{"formula": "hexagonal Ta5Si3", "sg": "P63/mcm", "xc": "PBEsol", "formation enthalpy [eV per atom]": -0.56, "observed": "Ta5Si3 (I4/mcm): formation enthalpy -76 kcal/mol, or -0.412 eV/atom (298 K)"}